## am-InGaZnO₄, Zn atom (bonded to 4 O; 3.87 Å from the defect) at an O vacancy holding one H (charge -1; as H on metal; the missing O was bonded to 1 In and 2 Ga; nearest metals Ga at 1.5 Å, Zn at 1.6 Å, Zn at 2.3 Å, Ga at 2.5 Å and Ga at 3.0 Å)
HSE06 on r²SCAN geometries results
remark: such values missed their lab check; a learned potential made the glass; metals trap two of the electrons, and in HSE06 such forms are almost never as stable as charge +1; the sign means little, as η is near 1
quadrupole coupling C_Q of ⁶⁷Zn: 20.1 MHz

## amorphous oxide with a metal composition of In:Ga:Zn = 2:1:1, Zn atom (bonded to 4 O at 1.92 to 2.02 Å), melt-quench model no. 1, without defects
r²SCAN results
remark: such values missed their lab check; a learned potential made the glass
quadrupole coupling C_Q of ⁶⁷Zn: -12.9 MHz
field-gradient asymmetry η: 0.80

## amorphous In-Ga-Zn oxide (In:Ga:Zn = 1:1:2), Zn atom (bonded to 3 O and 1 H; to 4 O without the defect; 1.98 Å from the defect) at an O vacancy holding two H (charge +2; as one H on metal and a hydroxyl; the missing O was bonded to 1 In and 3 Zn; nearest metals Zn at 2.0 Å, Zn at 2.0 Å, In at 2.1 Å, Zn at 2.4 Å and Zn at 3.6 Å)
LAK on r²SCAN geometries results
remark: such values missed their lab check; a learned potential made the glass
quadrupole coupling C_Q of ⁶⁷Zn: 39.0 MHz

## a-Ga-Zn-O (cation ratio Ga:Zn = 5:1), Zn atom (bonded to 4 O; 2.38 Å from the defect) at an O vacancy (charge +2; the missing O was bonded to 2 Ga and 1 Zn; nearest metals Ga at 2.0 Å, Zn at 2.4 Å, Ga at 2.9 Å, Ga at 3.0 Å and Ga at 3.1 Å)
LAK on r²SCAN geometries results
remark: such values missed their lab check; a learned potential made the glass; includes a lasting rearrangement of the glass
quadrupole coupling C_Q of ⁶⁷Zn: 33.4 MHz

## amorphous In-Ga-Zn oxide (In:Ga:Zn = 1:1:4), Zn atom (bonded to 5 O at 2.00 to 2.12 Å), defect-free, quenched sample 1
r²SCAN with semicore states results
remark: such values missed their lab check; a learned potential made the glass
quadrupole coupling C_Q of ⁶⁷Zn: 15.3 MHz

## amorphous oxide with a metal composition of In:Ga:Zn = 3:1:2, Zn atom (bonded to 4 O; 2.58 Å from the defect) at interstitial H (charge -1; as a hydroxyl; nearest metals Zn at 2.4 Å, Zn at 2.4 Å, Zn at 2.6 Å, In at 2.6 Å and In at 2.7 Å)
HSE06 on r²SCAN geometries results
remark: such values missed their lab check; a learned potential made the glass; it may ionize in a larger cell; metals trap two of the electrons, and in HSE06 such forms are almost never as stable as charge +1
quadrupole coupling C_Q of ⁶⁷Zn: 16.9 MHz

## amorphous oxide with a metal composition of In:Ga:Zn = 1:3:2, Zn atom (bonded to 4 O; to 5 O without the defect; 2.62 Å from the defect) at an O vacancy holding one H (charge -1; as H on metal; the missing O was bonded to 2 In, 1 Ga and 1 Zn; nearest metals Ga at 1.8 Å, In at 1.9 Å, Zn at 2.6 Å, In at 3.0 Å and Ga at 3.6 Å)
LAK on r²SCAN geometries results
remark: such values missed their lab check; a learned potential made the glass; it may ionize in a larger cell; metals trap two of the electrons, and in HSE06 such forms are almost never as stable as charge +1
quadrupole coupling C_Q of ⁶⁷Zn: 29.4 MHz

## amorphous oxide with a metal composition of In:Ga:Zn = 2:1:2, Zn atom (bonded to 4 O; 3.69 Å from the defect) at an O vacancy (charge 0; the missing O was bonded to 1 In, 1 Ga and 1 Zn; nearest metals Ga at 1.5 Å, Zn at 1.6 Å, In at 2.2 Å, Zn at 3.3 Å and Zn at 3.4 Å)
LAK on r²SCAN geometries results
remark: such values missed their lab check; a learned potential made the glass
quadrupole coupling C_Q of ⁶⁷Zn: 17.2 MHz

## a-In-Zn-O (cation ratio In:Zn = 1:3), Zn atom (bonded to 4 O; 2.57 Å from the defect) at an O vacancy holding one H (charge +1; as H on metal; the missing O was bonded to 1 In and 3 Zn; nearest metals Zn at 1.7 Å, In at 2.1 Å, Zn at 2.2 Å, Zn at 2.5 Å and Zn at 3.1 Å)
r²SCAN results
remark: such values missed their lab check; a learned potential made the glass; the sign means little, as η is near 1
quadrupole coupling C_Q of ⁶⁷Zn: 18.9 MHz
field-gradient asymmetry η: 0.93

## amorphous oxide with a metal composition of In:Ga:Zn = 5:1:6, Zn atom (bonded to 4 O; 3.81 Å from the defect) at an O vacancy (charge +2; the missing O was bonded to 4 In; nearest metals In at 1.7 Å, In at 2.1 Å, In at 2.3 Å, In at 2.5 Å and Zn at 3.2 Å)
LAK on r²SCAN geometries results
remark: such values missed their lab check; a learned potential made the glass; includes a lasting rearrangement of the glass
quadrupole coupling C_Q of ⁶⁷Zn: -31.6 MHz

## amorphous In-Zn oxide (In:Zn = 2:1), Zn atom (bonded to 4 O; 3.71 Å from the defect) at an O vacancy holding one H (charge +1; as H on metal; the missing O was bonded to 4 In; nearest metals In at 2.1 Å, In at 2.2 Å, In at 2.6 Å, In at 3.0 Å and In at 3.5 Å)
LAK on r²SCAN geometries results
remark: such values missed their lab check; a learned potential made the glass
quadrupole coupling C_Q of ⁶⁷Zn: -18.0 MHz

## amorphous oxide with a metal composition of In:Ga:Zn = 5:1:3, Zn atom (bonded to 4 O; 3.96 Å from the defect) at interstitial H (charge -1; as H on metal; nearest metals Zn at 1.7 Å, In at 1.8 Å, Zn at 2.6 Å, Zn at 3.1 Å and Ga at 3.2 Å)
r²SCAN results
remark: such values missed their lab check; a learned potential made the glass; usually not the lowest form at this charge
quadrupole coupling C_Q of ⁶⁷Zn: 43.7 MHz
field-gradient asymmetry η: 0.62

## amorphous In-Zn oxide (In:Zn = 1:5), Zn atom (neighbours O at 1.92, 2.00 and 2.06 Å; H at 1.63 Å; nearest metal Zn at 2.58 Å; 1.63 Å from the defect) at an O vacancy holding one H (charge +1; as H on metal; the missing O was bonded to 4 Zn; nearest metals Zn at 1.9 Å, Zn at 2.0 Å, Zn at 2.0 Å, Zn at 2.8 Å and Zn at 3.1 Å)
LAK on r²SCAN geometries results
remark: such values missed their lab check; a learned potential made the glass
quadrupole coupling C_Q of ⁶⁷Zn: 18.2 MHz
field-gradient asymmetry η: 0.32

## amorphous oxide with a metal composition of In:Ga:Zn = 1:3:6, Zn atom (bonded to 4 O; 3.19 Å from the defect) at interstitial H (charge +1; as a hydroxyl; nearest metals Zn at 2.5 Å, In at 2.5 Å, Zn at 2.8 Å, In at 2.8 Å and Zn at 2.8 Å)
HSE06 on r²SCAN geometries results
remark: such values missed their lab check; a learned potential made the glass
quadrupole coupling C_Q of ⁶⁷Zn: -15.5 MHz

## amorphous Ga-Zn oxide (Ga:Zn = 1:2), Zn atom (bonded to 4 O at 1.92 to 2.02 Å) (the higher in coupling of 2 such), defect-free, quenched sample 1
r²SCAN results
remark: such values missed their lab check; a learned potential made the glass
quadrupole coupling C_Q of ⁶⁷Zn: 18.3 MHz
field-gradient asymmetry η: 0.56

## amorphous In-Ga-Zn oxide (In:Ga:Zn = 3:1:1), Zn atom (bonded to 4 O; 2.89 Å from the defect) at interstitial H (charge -1; as H on metal; nearest metals In at 1.9 Å, In at 2.0 Å, In at 2.7 Å, Zn at 2.9 Å and In at 3.2 Å)
LAK on r²SCAN geometries results
remark: such values missed their lab check; a learned potential made the glass; usually not the lowest form at this charge; includes a lasting rearrangement of the glass
quadrupole coupling C_Q of ⁶⁷Zn: 16.3 MHz